Simulation summary

Ni2GeO4 (space group Fd-3m), +3% uniaxial strain along [110]; PBEsol+DMFT; theoretical energy gap 3.98 eV
orthorhombic UAg2 (space group Cmcm); HSE; theoretical energy gap 0.00 eV